Relaxed structures from a DFT study of a P vacancy near the interface of Al2O3 on In-terminated InP(001)

They can include metastable forms and reference structures, such as a clean host or a free molecule. Learned potentials proposed many of the starting structures, and made any amorphous part.

A periodic cell (Al58H2In56O98P47, charge +2, net moment 1 μB), relaxed in r2SCAN:
261
Lattice="11.8136 0 0 0 11.8136 0 0.3338 0.4991 31.6408" pbc="T T T"
In 0.52 0.15 0.037
In 8.968 3.006 0.071
In 11.529 6.271 0.132
O 7.861 10.861 0.099
In 2.746 3.265 0.159
In 6.032 0.051 0.396
In 8.892 9.219 0.823
In 2.941 9.085 0.986
P 4.504 4.742 1.506
P 10.27 4.623 1.638
P 7.404 1.775 1.682
P 1.543 1.711 1.82
P 1.355 7.404 1.835
P 7.304 7.484 1.753
P 10.622 10.773 1.814
P 4.547 10.643 2.039
In 11.804 3.217 3.111
In 5.862 3.264 3.087
In 8.948 0.29 3.154
In 3.098 6.083 3.164
In 8.858 6.073 3.175
In 5.98 8.994 3.344
In 0.041 9.127 3.257
In 2.967 0.325 3.373
P 1.564 4.594 4.646
P 4.536 1.781 4.734
P 10.396 1.779 4.728
P 7.348 4.68 4.695
P 10.325 7.587 4.684
P 7.503 10.573 4.678
P 4.42 7.589 4.771
P 1.534 10.558 4.783
In 0.327 6.377 5.908
In 8.631 2.982 6.004
In 5.972 0.202 6.152
In 11.832 0.232 6.196
In 3.026 3.196 6.217
In 5.925 6.141 6.231
In 8.919 9.103 6.203
In 3.019 9.122 6.25
P 1.515 1.718 7.661
P 7.402 1.67 7.739
P 4.476 4.658 7.703
P 1.532 7.623 7.724
P 7.452 7.605 7.667
P 4.512 10.583 7.697
P 10.387 10.564 7.68
In 3.007 0.233 9.177
In 8.925 0.196 9.181
In 5.933 3.192 9.195
In 3.028 6.129 9.176
In 8.903 6.154 9.19
In 5.974 9.085 9.185
In 11.838 9.104 9.182
In 0.173 3.057 9.335
P 7.45 4.659 10.631
P 4.497 7.597 10.642
P 10.409 7.59 10.65
P 1.508 10.578 10.633
P 4.467 1.714 10.652
P 10.366 1.686 10.674
P 1.514 4.718 10.661
P 7.442 10.559 10.653
In 5.985 0.26 12.129
In 2.997 3.201 12.131
In 8.927 3.222 12.146
In 2.97 9.06 12.083
In 8.902 9.068 12.137
In 11.869 0.203 12.197
In 11.85 6.144 12.213
In 5.989 6.153 12.161
P 4.467 10.538 13.477
P 1.494 1.781 13.598
P 7.456 1.761 13.582
P 4.489 4.659 13.589
P 1.522 7.644 13.638
P 10.347 10.538 13.625
P 10.398 4.64 13.663
P 7.498 7.578 13.65
In 3.038 0.247 14.919
In 5.995 9.173 14.986
In 8.917 0.294 15.092
In 5.941 3.176 15.102
In 3.007 6.122 15.073
In 11.84 3.184 15.22
In 8.952 6.079 15.21
In 11.768 9.026 15.155
P 4.614 7.589 16.446
P 1.419 10.742 16.368
P 4.635 1.465 16.455
P 7.283 10.765 16.475
P 1.571 4.699 16.602
P 10.407 1.632 16.68
P 7.427 4.572 16.653
P 10.495 7.448 16.759
In 2.98 9.125 17.465
In 8.824 9.122 17.568
In 3.039 2.922 17.67
In 6.321 6.435 17.98
In 0.339 0.402 18.21
In 8.839 2.979 18.197
O 1.475 7.968 18.345
In 6.03 0.342 18.487
In 0.508 6.16 18.495
O 7.283 8.12 18.603
O 1.486 2.027 18.78
O 7.763 1.396 19.15
O 4.427 3.315 19.151
H 9.611 4.08 19.28
O 2.635 10.167 19.301
O 8.586 10.255 19.365
O 4.279 0.683 19.749
O 3.319 5.981 19.661
Al 1.273 9.006 19.742
O 5.597 10.254 19.798
O 0.666 4.585 19.919
Al 7.106 9.303 19.93
Al 4.551 4.821 19.998
O 6.026 5.826 19.968
O 11.37 9.335 19.968
O 11.517 11.778 20.123
Al 1.08 2.905 20.246
Al 10.063 10.664 20.336
Al 3.936 10.848 20.325
O 11.704 6.941 20.622
Al 4.341 2.227 20.749
Al 7.92 1.413 20.968
O 11.36 2.463 20.999
O 6.208 2.168 21.123
Al 3.033 6.8 21.143
O 2.228 8.326 21.084
O 2.557 2.921 21.224
O 9.485 0.449 21.341
Al 0.396 5.488 21.406
O 7.109 8.238 21.388
Al 6.152 6.716 21.543
Al 10.919 8.334 21.49
O 4.707 4.01 21.583
O 9.526 9.547 21.611
O 8.484 3.059 21.694
Al 11.326 0.804 21.819
O 3.142 10.637 21.983
Al 10.21 3.255 22.131
Al 6.646 3.672 22.123
O 2.062 5.64 22.137
O 4.488 6.897 22.134
O 7.253 11.945 22.142
O 4.226 1.159 22.341
O 10.87 4.883 22.401
O 1.199 0.898 22.549
Al 3.017 4.063 22.59
O 6.868 5.437 22.552
O 9.815 7.382 22.624
Al 2.118 9.245 22.618
Al 8.425 8.569 22.684
O 0.297 9.061 22.662
Al 5.9 1.061 22.815
Al 8.898 11.517 23.021
Al 2.809 12.116 23
O 10.793 11.469 23.229
O 10.923 2.286 23.439
O 6.436 2.675 23.574
Al 10.188 6.019 23.646
O 1.559 3.716 23.761
O 2.837 8.092 23.782
O 4.098 4.732 23.872
O 8.496 9.982 23.869
Al 0.988 2.031 23.956
Al 3.77 6.55 23.971
O 7.562 7.704 24.027
Al 11.727 10.218 23.973
O 8.75 1.118 24.163
Al 7.162 6.017 24.249
O 1.745 10.329 24.23
O 8.873 5.191 24.447
O 2.74 1.215 24.545
O 6.077 0.436 24.59
O 11.667 6.357 24.588
Al 7.249 1.746 24.812
Al 1.128 5.097 24.865
O 5.272 6.835 24.853
Al 10.228 1.631 25.092
Al 2.361 8.969 25.248
Al 8.132 8.954 25.296
O 12.015 1.43 25.415
Al 4.987 4.53 25.379
O 6.724 4.754 25.421
O 2.564 5.945 25.387
O 10.954 9.56 25.41
O 6.325 9.567 25.591
O 9.401 7.591 25.757
Al 8.454 4.129 25.892
Al 11.323 7.762 25.865
O 10.147 3.31 25.977
Al 5.375 8.16 26.04
Al 3.653 1.378 26.053
O 4.567 2.946 26.133
Al 6.04 11.24 26.053
O 7.754 2.502 26.267
O 1.206 8.312 26.385
O 3.697 8.742 26.359
O 9.69 0.468 26.495
O 0.998 4.274 26.453
O 4.528 11.802 26.755
O 8.556 9.721 26.911
Al 10.231 10.517 26.877
Al 0.722 0.967 26.988
O 4.465 5.31 27.006
Al 2.587 5.077 27.133
Al 11.368 3.581 27.23
O 11.061 6.526 27.187
Al 9.297 6.638 27.232
O 6.533 7.457 27.246
O 12.032 11.167 27.232
O 2.36 1.431 27.307
O 8.612 5.043 27.437
O 6.899 12.08 27.41
Al 8.384 1.287 27.591
Al 2.572 8.075 27.74
Al 4.784 3.636 27.888
O 11.525 1.991 28.054
O 1.908 6.412 28.107
Al 5.524 6.32 28.251
Al 7.648 8.847 28.264
O 3.042 3.786 28.382
O 10.791 9.418 28.419
Al 12.065 6.125 28.533
O 4.133 7.543 28.541
Al 5.351 12.163 28.518
O 4.862 2.07 28.629
O 6.129 4.621 28.646
O 8.827 7.464 28.666
O 6.1 9.688 28.663
O 8.554 2.673 28.788
O 11.632 4.427 28.817
Al 0.395 10.351 28.755
Al 3.047 1.911 28.925
Al 7.857 4.253 28.891
O 1.984 9.513 28.855
O 9.186 12.111 29.035
O 3.658 11.944 29.342
Al 10.64 1.2 29.4
Al 5.157 8.55 29.568
Al 10.014 8.382 29.672
O 11.477 7.109 29.791
O 8.479 9.529 29.803
O 6.102 7.086 29.926
O 11.788 11.701 29.889
Al 3.002 10.496 29.965
Al 8.004 11.198 29.974
O 6.414 12.035 30.007
Al 0.548 3.488 30.148
O 1.751 2.167 30.169
O 8.11 4.836 30.603
O 10.914 2.455 30.724
O 4.157 9.37 30.716
H 4.347 2.94 30.922
O 1.263 4.728 31.192
O 10.378 8.405 31.438
O 2.103 10.835 31.439
In 6.794 6.207 31.619

A periodic cell (Al58H2In56O98P47, charge +1), relaxed in r2SCAN:
261
Lattice="11.8136 0 0 0 11.8136 0 0.3338 0.4991 31.6408" pbc="T T T"
In 6.469 5.716 0.001
In 0.529 0.155 0.061
In 8.998 3.045 0.121
O 7.903 10.863 0.111
In 2.772 3.304 0.212
In 11.52 6.305 0.157
In 6.082 0.061 0.427
In 8.943 9.251 0.903
In 2.96 9.103 1.003
P 4.584 4.72 1.584
P 7.441 1.791 1.716
P 10.295 4.651 1.68
P 1.562 1.726 1.832
P 1.381 7.413 1.841
P 7.344 7.49 1.775
P 10.649 10.821 1.879
P 4.577 10.653 2.046
In 8.979 0.354 3.247
In 11.806 3.195 3.165
In 5.994 3.289 3.219
In 3.129 6.089 3.175
In 8.847 6.059 3.249
In 0.077 9.14 3.281
In 3.007 0.349 3.384
In 6.008 9.002 3.36
P 1.596 4.598 4.642
P 10.347 7.605 4.696
P 7.522 10.583 4.696
P 4.564 1.798 4.76
P 10.38 1.844 4.813
P 4.455 7.588 4.781
P 1.581 10.565 4.784
P 7.53 4.611 4.873
In 0.359 6.383 5.892
In 6.048 0.27 6.175
In 11.87 0.266 6.164
In 3.023 3.186 6.243
In 5.968 6.104 6.209
In 8.953 9.128 6.223
In 3.066 9.138 6.259
In 9.15 3.335 6.532
P 7.484 1.742 7.709
P 1.467 1.764 7.677
P 4.478 4.672 7.704
P 1.547 7.643 7.71
P 7.438 7.628 7.654
P 4.528 10.638 7.692
P 10.393 10.617 7.678
In 11.569 3.286 8.918
In 11.823 9.119 9.142
In 8.888 0.226 9.196
In 2.961 0.268 9.153
In 5.937 3.161 9.153
In 2.976 6.098 9.18
In 8.794 6.194 9.239
In 5.937 9.098 9.177
P 1.361 4.641 10.507
P 4.445 1.721 10.631
P 10.383 1.729 10.607
P 7.408 4.64 10.645
P 4.464 7.586 10.624
P 10.395 7.587 10.616
P 1.492 10.578 10.613
P 7.417 10.551 10.649
In 2.89 3.208 12.017
In 11.844 0.241 12.127
In 5.955 0.262 12.105
In 8.932 3.191 12.11
In 11.853 6.106 12.14
In 2.946 9.059 12.059
In 8.883 9.061 12.116
In 5.944 6.148 12.153
P 4.412 4.636 13.53
P 4.441 10.537 13.464
P 1.469 1.783 13.572
P 7.434 1.762 13.56
P 10.379 4.643 13.634
P 1.49 7.627 13.601
P 7.473 7.572 13.634
P 10.335 10.551 13.583
In 3.01 0.251 14.895
In 5.894 3.176 15.049
In 2.977 6.113 15.039
In 5.971 9.169 14.964
In 8.895 0.287 15.059
In 11.745 9.026 15.109
In 11.817 3.187 15.186
In 8.931 6.068 15.182
P 4.612 1.464 16.438
P 4.589 7.579 16.424
P 1.393 10.737 16.35
P 7.265 10.76 16.459
P 7.386 4.566 16.621
P 1.548 4.694 16.589
P 10.382 1.633 16.653
P 10.477 7.446 16.732
In 2.954 9.118 17.44
In 8.803 9.115 17.546
In 3.023 2.924 17.658
In 6.296 6.429 17.964
In 0.311 0.411 18.185
In 8.804 2.974 18.161
O 1.466 7.954 18.343
In 6.016 0.337 18.465
In 0.475 6.156 18.475
O 7.268 8.109 18.593
O 1.476 2.02 18.774
O 7.747 1.389 19.141
O 4.413 3.304 19.148
H 9.573 4.069 19.257
O 2.638 10.15 19.293
O 8.584 10.239 19.355
O 4.275 0.672 19.747
O 3.322 5.974 19.659
Al 1.275 8.996 19.737
O 5.594 10.243 19.797
O 0.658 4.579 19.91
Al 7.101 9.29 19.92
Al 4.549 4.81 19.994
O 6.025 5.814 19.961
O 11.376 9.331 19.976
O 11.505 11.776 20.106
Al 1.074 2.9 20.239
Al 10.059 10.652 20.326
Al 3.933 10.835 20.318
O 11.689 6.932 20.617
Al 4.334 2.217 20.744
Al 7.913 1.406 20.958
O 11.358 2.456 21.001
O 6.202 2.164 21.12
Al 3.031 6.79 21.14
O 2.221 8.315 21.085
O 2.55 2.914 21.223
O 9.479 0.441 21.334
Al 0.39 5.48 21.397
O 7.107 8.226 21.382
Al 6.148 6.705 21.535
Al 10.917 8.326 21.49
O 4.701 4.003 21.582
O 9.521 9.536 21.603
O 8.481 3.05 21.692
Al 11.324 0.792 21.806
O 3.136 10.629 21.978
Al 10.206 3.246 22.133
Al 6.643 3.663 22.121
O 2.056 5.63 22.131
O 4.485 6.89 22.133
O 7.249 11.94 22.14
O 4.223 1.151 22.34
O 10.867 4.876 22.4
O 1.194 0.89 22.548
Al 3.013 4.057 22.589
O 6.864 5.429 22.55
O 9.814 7.375 22.627
Al 2.113 9.236 22.617
Al 8.422 8.561 22.68
O 0.293 9.048 22.667
Al 5.897 1.054 22.815
Al 8.896 11.512 23.015
Al 2.805 12.108 23
O 10.792 11.458 23.215
O 10.92 2.285 23.445
O 6.433 2.666 23.572
Al 10.186 6.011 23.648
O 1.558 3.708 23.764
O 2.835 8.086 23.783
O 4.095 4.726 23.873
O 8.494 9.975 23.862
Al 0.982 2.023 23.956
Al 3.768 6.545 23.975
O 7.561 7.697 24.025
Al 11.722 10.211 23.973
O 8.753 1.111 24.16
Al 7.158 6.01 24.249
O 1.742 10.322 24.228
O 8.869 5.184 24.447
O 2.739 1.207 24.546
O 6.08 0.427 24.591
O 11.663 6.348 24.594
Al 7.251 1.738 24.808
Al 1.126 5.089 24.87
O 5.269 6.835 24.855
Al 10.225 1.631 25.099
Al 2.356 8.962 25.249
Al 8.13 8.95 25.294
O 12.012 1.417 25.415
Al 4.982 4.523 25.385
O 6.719 4.75 25.422
O 2.562 5.94 25.389
O 10.951 9.556 25.412
O 6.322 9.561 25.59
O 9.398 7.585 25.761
Al 8.452 4.126 25.9
Al 11.318 7.756 25.872
O 10.149 3.311 25.984
Al 5.371 8.156 26.047
Al 3.65 1.37 26.059
O 4.568 2.938 26.136
Al 6.04 11.236 26.061
O 7.758 2.495 26.26
O 1.202 8.307 26.386
O 3.691 8.736 26.363
O 9.686 0.463 26.494
O 0.996 4.268 26.456
O 4.528 11.796 26.756
O 8.551 9.721 26.904
Al 10.229 10.515 26.883
Al 0.718 0.964 26.994
O 4.463 5.306 27.009
Al 2.582 5.073 27.142
Al 11.368 3.581 27.244
O 11.057 6.525 27.199
Al 9.292 6.64 27.243
O 12.03 11.164 27.24
O 2.358 1.423 27.311
O 6.528 7.451 27.25
O 8.608 5.044 27.443
O 6.901 12.077 27.416
Al 8.386 1.285 27.596
Al 2.566 8.073 27.747
Al 4.783 3.629 27.895
O 11.518 1.987 28.054
O 1.897 6.412 28.114
Al 5.522 6.314 28.262
Al 7.635 8.856 28.261
O 3.039 3.778 28.376
O 10.784 9.42 28.424
O 4.127 7.534 28.546
Al 5.359 12.15 28.537
O 4.863 2.061 28.635
O 6.128 4.617 28.65
Al 12.055 6.126 28.554
O 6.07 9.686 28.641
O 8.817 7.471 28.67
O 8.547 2.673 28.778
O 11.646 4.423 28.828
Al 0.387 10.355 28.771
Al 3.045 1.905 28.934
Al 7.858 4.252 28.907
O 1.976 9.511 28.862
O 9.198 12.118 29.04
O 3.662 11.935 29.347
Al 10.648 1.212 29.419
Al 5.15 8.546 29.571
Al 9.994 8.399 29.683
O 11.443 7.099 29.81
O 8.457 9.536 29.785
O 6.096 7.084 29.937
O 11.789 11.705 29.904
Al 2.999 10.491 29.974
Al 8.028 11.207 29.995
O 6.43 12.027 30.027
O 1.747 2.157 30.169
Al 0.568 3.496 30.172
O 8.118 4.837 30.614
O 10.919 2.473 30.734
O 4.153 9.365 30.72
H 4.329 3.038 30.877
O 1.285 4.741 31.205
O 10.399 8.471 31.436
O 2.108 10.837 31.448

A periodic cell (Al58H2In56O98P47, charge -3), relaxed in r2SCAN:
261
Lattice="11.8136 0 0 0 11.8136 0 0.3338 0.4991 31.6408" pbc="T T T"
In 6.473 5.745 0.011
In 0.483 0.121 0.134
O 7.938 10.88 0.104
In 8.998 3.103 0.211
In 11.468 6.369 0.215
In 2.759 3.349 0.259
In 6.105 0.059 0.456
In 2.934 9.109 1.034
In 8.963 9.294 0.999
P 4.515 4.811 1.499
P 7.419 1.808 1.731
P 10.292 4.694 1.732
P 1.537 1.732 1.825
P 7.317 7.548 1.753
P 1.342 7.45 1.876
P 4.554 10.671 2.041
P 10.658 10.839 1.969
In 5.858 3.32 3.138
In 3.066 6.087 3.236
In 8.986 0.407 3.341
In 11.831 3.204 3.251
In 8.827 6.163 3.301
In 2.969 0.356 3.423
In 5.982 9.031 3.404
In 11.838 9.105 3.436
P 1.591 4.628 4.664
P 7.321 4.684 4.686
P 7.526 10.579 4.725
P 4.56 1.788 4.755
P 10.412 7.506 4.806
P 4.401 7.633 4.789
P 1.535 10.619 4.846
P 10.312 1.947 4.885
In 6.051 0.273 6.223
In 11.824 0.358 6.244
In 2.996 3.189 6.226
In 5.956 6.173 6.228
In 8.946 9.037 6.232
In 2.957 9.101 6.328
In 9.02 3.737 6.435
In 11.68 5.666 6.386
P 7.525 1.814 7.628
P 1.447 7.516 7.622
P 4.481 4.674 7.7
P 7.544 7.507 7.736
P 4.521 10.605 7.691
P 10.395 10.583 7.683
P 1.432 1.863 7.759
In 9.119 5.549 8.899
In 11.674 3.738 9.002
In 2.94 0.271 9.116
In 8.951 0.321 9.132
In 5.967 3.154 9.137
In 3 6.182 9.138
In 11.832 9.006 9.119
In 6.042 9.076 9.118
P 10.487 1.818 10.547
P 10.323 7.453 10.509
P 4.467 1.689 10.621
P 7.409 4.64 10.646
P 4.526 7.626 10.615
P 1.478 10.553 10.588
P 7.492 10.584 10.604
P 1.587 4.727 10.684
In 8.941 3.174 12.035
In 8.95 9.009 11.994
In 2.969 9.07 12.009
In 6.001 0.241 12.052
In 11.828 0.251 12.053
In 3.017 3.199 12.071
In 5.986 6.141 12.103
In 11.866 6.175 12.089
P 4.471 10.535 13.454
P 7.471 1.743 13.554
P 1.501 1.757 13.556
P 4.5 4.646 13.592
P 10.404 4.641 13.596
P 7.511 7.586 13.611
P 1.525 7.652 13.614
P 10.348 10.525 13.55
In 3.029 0.235 14.87
In 5.996 9.152 14.925
In 8.922 0.254 15.011
In 5.965 3.164 15.044
In 2.992 6.105 15.011
In 11.841 3.181 15.116
In 8.959 6.063 15.121
In 11.763 9.039 15.071
P 4.632 1.466 16.434
P 4.61 7.57 16.424
P 1.413 10.73 16.365
P 7.277 10.752 16.453
P 10.403 1.625 16.625
P 7.442 4.562 16.634
P 1.551 4.688 16.575
P 10.49 7.445 16.72
In 2.961 9.096 17.425
In 8.809 9.107 17.516
In 3.033 2.93 17.625
In 6.321 6.42 17.939
In 8.85 2.969 18.134
In 0.318 0.427 18.152
In 6.031 0.345 18.413
In 0.424 6.148 18.413
O 1.496 7.917 18.37
O 7.301 8.086 18.605
O 1.504 2.015 18.783
O 7.762 1.392 19.139
O 4.411 3.292 19.155
H 9.624 4.005 19.291
O 2.66 10.125 19.307
O 8.606 10.222 19.358
O 3.358 5.969 19.671
Al 1.299 8.978 19.737
O 4.304 0.653 19.764
O 5.605 10.205 19.823
O 0.674 4.588 19.907
Al 7.12 9.278 19.908
Al 4.577 4.801 19.987
O 6.053 5.802 19.964
O 11.407 9.332 20
O 11.517 11.777 20.094
Al 1.093 2.91 20.228
Al 10.08 10.643 20.313
Al 3.958 10.815 20.314
O 11.689 6.937 20.643
Al 4.344 2.209 20.732
Al 7.928 1.405 20.941
O 11.384 2.455 21.011
O 6.216 2.163 21.121
Al 3.048 6.785 21.138
O 2.231 8.307 21.104
O 2.56 2.912 21.231
O 9.496 0.442 21.33
Al 0.402 5.483 21.388
O 7.13 8.217 21.384
Al 6.162 6.699 21.528
Al 10.936 8.329 21.503
O 4.717 4.001 21.584
O 9.541 9.542 21.613
O 8.495 3.047 21.698
Al 11.346 0.778 21.782
O 3.152 10.629 21.992
Al 10.223 3.241 22.133
Al 6.653 3.661 22.118
O 2.07 5.629 22.134
O 4.5 6.895 22.138
O 7.266 11.938 22.128
O 4.235 1.161 22.345
O 10.879 4.875 22.4
O 1.205 0.885 22.551
Al 3.026 4.055 22.588
O 6.874 5.427 22.553
O 9.824 7.378 22.642
Al 2.124 9.239 22.625
Al 8.433 8.559 22.678
O 0.306 9.044 22.689
Al 5.913 1.055 22.799
Al 8.914 11.506 23
Al 2.82 12.116 22.999
O 10.81 11.455 23.207
O 10.933 2.296 23.459
O 6.449 2.662 23.566
Al 10.196 6.005 23.65
O 1.568 3.705 23.767
O 2.844 8.089 23.792
O 4.103 4.729 23.874
O 8.498 9.973 23.858
Al 0.987 2.018 23.961
Al 3.77 6.545 23.975
O 7.567 7.694 24.023
Al 11.732 10.214 23.986
O 8.771 1.105 24.142
O 1.748 10.323 24.242
Al 7.167 6.008 24.25
O 8.874 5.181 24.445
O 2.744 1.214 24.546
O 6.098 0.414 24.571
O 11.666 6.338 24.605
Al 7.268 1.723 24.791
Al 1.131 5.08 24.878
O 5.267 6.838 24.858
Al 10.232 1.631 25.104
Al 8.128 8.947 25.291
Al 2.358 8.961 25.258
O 12.019 1.399 25.416
Al 4.981 4.537 25.396
O 6.722 4.753 25.421
O 2.563 5.939 25.388
O 10.951 9.556 25.417
O 6.312 9.558 25.568
O 9.404 7.579 25.764
Al 8.457 4.124 25.907
Al 11.318 7.752 25.888
O 10.158 3.316 25.981
Al 3.645 1.379 26.072
O 4.569 2.945 26.127
Al 5.364 8.159 26.056
Al 6.034 11.233 26.05
O 7.77 2.49 26.231
O 1.2 8.303 26.384
O 3.686 8.737 26.371
O 9.68 0.454 26.476
O 0.999 4.258 26.457
O 4.517 11.788 26.726
O 8.54 9.722 26.888
Al 10.224 10.515 26.895
Al 0.714 0.963 27.011
O 4.461 5.312 27.01
Al 2.578 5.073 27.162
O 11.062 6.529 27.218
O 6.528 7.447 27.232
O 2.353 1.431 27.316
Al 11.367 3.581 27.257
Al 9.296 6.643 27.256
O 12.03 11.16 27.252
O 8.61 5.048 27.442
O 6.894 12.078 27.392
Al 8.383 1.279 27.59
Al 2.555 8.073 27.765
Al 4.786 3.624 27.9
O 11.485 1.977 28.039
O 1.877 6.414 28.12
Al 5.53 6.32 28.273
Al 7.606 8.866 28.251
O 3.048 3.78 28.37
O 10.769 9.425 28.417
O 4.117 7.524 28.543
Al 5.361 12.126 28.547
O 4.86 2.042 28.606
O 6.131 4.617 28.64
Al 12.04 6.126 28.603
O 6.014 9.686 28.577
O 8.512 2.672 28.733
O 8.803 7.487 28.662
O 11.64 4.417 28.828
Al 0.37 10.36 28.797
Al 7.862 4.253 28.925
O 1.963 9.509 28.862
Al 3.038 1.908 28.964
O 9.202 12.127 29.022
O 3.661 11.922 29.333
Al 10.647 1.222 29.446
Al 5.136 8.553 29.567
Al 9.96 8.426 29.694
O 8.415 9.558 29.736
O 11.402 7.109 29.834
O 6.118 7.109 29.902
O 11.761 11.698 29.92
Al 2.99 10.49 29.989
Al 8.046 11.228 30.013
O 6.436 12.012 30.023
O 1.684 2.128 30.117
Al 0.547 3.488 30.203
O 8.136 4.849 30.602
O 10.878 2.496 30.73
O 4.142 9.361 30.717
H 4.194 2.968 30.846
O 1.279 4.752 31.172
O 10.379 8.555 31.423
O 2.084 10.83 31.437
